Computed values

* SrCeH6 (R-3m), shear strain of +2.25% between the [0001] and [1-100] directions: PBEsol (remark: doubtful) density of states within about 0.2 eV of the Fermi energy 0.339 states/eV per atom, spin polarization near E_F 58.02 %